Within N12, Ta_Sc in ScTiNi (Pnma) (1 in every 8 substituted) is found to have a near-Fermi-level density of states (DOS, window half-width ≈ 0.4 eV) of 0.948 states/eV per atom.
HfZrTiN3 (P-6m2) was studied in r2SCAN+SOC, where its near-Fermi-level density of states (DOS, window half-width ≈ 0.4 eV) equals 0.278 states/eV per atom.
Neutral V_Si in NbSi (P213) (32-atom supercell) was studied in LDA, where its near-Fermi-level density of states (DOS, window half-width ≈ 0.4 eV) equals 0.583 states/eV per atom.
Sb_Sn (4-fold site) in SrPdAuSn2 (Cmme) (1 in every 12 substituted) was studied in r2SCAN+D3(BJ)-ATM+SOC, where its near-Fermi-level density of states (DOS, window half-width ≈ 0.4 eV) equals 0.406 states/eV per atom.
Within HSE, Pb substituting for Al in Al2C (P63/mmc) (1 in 36) is found to have a near-Fermi-level density of states (DOS, window half-width ≈ 0.4 eV) of 0.108 states/eV per atom.
Within HSEsol, Nb2WMo2S10 (Cm) is found to have a near-Fermi-level density of states (DOS, window half-width ≈ 0.4 eV) of 0.245 states/eV per atom.
Within LDA, Sr2RhAuC (P4/mmm) is found to have a near-Fermi-level density of states (DOS, window half-width ≈ 0.4 eV) of 0.381 states/eV per atom.
Neutral Pt_Ni (next to 4 Co, 4 Ni and 4 Pt) in Co3Pt2Ni3 (P-4m2) (32-atom supercell) was studied in r2SCAN+rVV10, where its near-Fermi-level density of states (DOS, window half-width ≈ 0.4 eV) equals 0.790 states/eV per atom, its spin polarisation of the electronic states near the Fermi level equals -65.16 %, its total spin magnetic moment of the cell equals 36.57 μ_B and its highest spin magnetic moment among all atomic sites equals 2.147 μ_B.